DFT results

r2SCAN meta-GGA gives PrCu₄Ga₈ in I4/mmm a formation enthalpy of -0.23 eV atom⁻¹.